Computed values

Q: What does TM give for neutral Au_Pd (next to 4 Au, 6 Pd and 2 Sb) in Pd5Au2Sb [C2/m, No. 12] (32-atom supercell, elemental reference states) (remark: doubtful: it includes the strain energy of another functional's geometry)?
A: The defect formation energy is 0.5 eV.

Task: estimate the DFT-r2SCAN result for Mn3Co [Fm-3m].
Answer: density of states within about 0.2 eV of the Fermi level 0.781 states/eV per atom, mean Fermi velocity 2.357 10⁵ m/s, spin polarisation near the Fermi level -42.07 % and largest spin moment on one atom 3.839 μB